DFT results

With GGA-PBEsol, we obtain for SrAg2SeTe in P3m1 (remark: without LO-TO splitting) a highest Γ-point phonon frequency of 152 cm^-1.
Calculations on Ag₅SnSe₆ in C2/m, no. 12 with PET-OMat-S (machine-learned potential) (remark: without LO-TO splitting) yield a highest Γ-point phonon frequency of 182 cm^-1.
Calculations on MoPt₂Ag in P4/mmm, no. 123 with GGA-PBEsol (remark: without LO-TO splitting) yield a highest Γ-point phonon frequency of 239 cm^-1.
Calculations on Nb₃V₅ in Cmmm, no. 65 with PET-OMat-S (machine-learned potential) (remark: without LO-TO splitting) yield a highest Γ-point phonon frequency of 247 cm^-1.